Compound; Symmetry; System; Functional; Remark; Result
SiC; F-43m; niobium on the silicon sublattice at the Si-core Lomer dislocation, Burgers vector 1/2⟨110⟩, line along ⟨110⟩, glide plane (001), core structure: 5/7 ring, one defect per 12.3 Å of line; r2SCAN; the crystal between the cell's cores is strongly sheared; "nearest-neighbor distance of Nb at the dislocation core, charge state +1 2.04 angstrom; q_Löwdin(Nb) at the dislocation core, defect charge q = +1 1.23 e; distance from the dislocation core center to the most stable site, q = +1 1.8 angstrom; Voronoi excess volume, before segregation, of its most favourable core site at charge +1 14.5 %"
Ta; Im-3m; substitutional Nb (Ta site) at the mixed-character 1/2⟨111⟩ dislocation with 71° between line and Burgers vector, b = 1/2⟨111⟩, line direction ⟨111⟩, slip plane (110), defect spacing of 8.5 Å along the line; PBEsol; -; "nearest-neighbor distance of Nb at the dislocation core 2.57 angstrom; q_Löwdin(Nb) at the dislocation core 0.04 e; distance from the dislocation core center to the most stable site 3.7 angstrom; ΔV/V (Voronoi) of its most favorable site in the clean core -1.4 %"
an extra Nb atom in hydrogenated amorphous silicon carbonitride (SiCN:H) with 39% H; -; charge +3, mean over cells' lowest sites; r2SCAN; "this method missed its lab check; the glass is a bond-switching model"; nearest-neighbour distance from Nb 1.93 angstrom